transition-state theory on optB88-vdW//r2SCAN+rVV10 gives the reaction O-H* + Hf(NMe2)4 → O-Hf(NMe2)3* + HNMe2 (Hf(NMe2)4 = tetrakis(dimethylamido)hafnium) at a full inhibitor layer of acetic acid (bound by AcOH + OH* → C2H3O2* + H2O; 0.7 per nm²) on methylated amorphous SiO2 with 2.8 × 10¹⁴ Si-CH3/cm² and 1.4 × 10¹⁴ OH/cm² (SiOCH model) (1.45 nm² cell, gas at 10 Pa) (remark: not checked against measurements; from a constrained structure, not a true saddle; one patch of a glass that a learned potential made; the slab may have a lower form; the top may be a constrained point on the way into the layer; with estimated vibrations) an Arrhenius activation energy of the reaction from the adsorbed state at 250 °C of 0.55 eV, a common logarithm of the forward reaction rate coefficient (per second, from the adsorbed state) at 250 °C of 4.6, a lg(k_rev/s⁻¹), T = 250 °C of 0.3 and a base-10 logarithm of the reactive sticking coefficient, 250 °C of -5.1. transition-state theory on optB88-vdW//r2SCAN+rVV10 predicts that the reaction N-H* + Ru(EtCp)2 → N-Ru(EtCp)* + EtCpH (Ru(EtCp)2 = bis(ethylcyclopentadienyl)ruthenium) at a full inhibitor layer of trichloro(propyl)silane (bound by Si(nPr)Cl3 + H* → SiC3H7Cl2* + HCl; 2.6 per nm²), less one molecule per cell, on amorphous Si3N4 with 4.3 NH2 and 4.3 NH per nm² (1.16 nm² cell, gas at 10 Pa) (remark: not checked against measurements; its edge-sharing tetrahedra may be unusually reactive; one patch of a glass that a learned potential made; the slab has a lower form; with estimated vibrations) has an Arrhenius activation energy of the reaction from the adsorbed state at 250 °C of 3.48 eV, a common logarithm of the forward reaction rate coefficient (per second, from the adsorbed state) at 250 °C of -20.6, a lg(k_rev/s⁻¹), T = 250 °C of 6.0 and a base-10 logarithm of the reactive sticking coefficient, 250 °C of -30.4.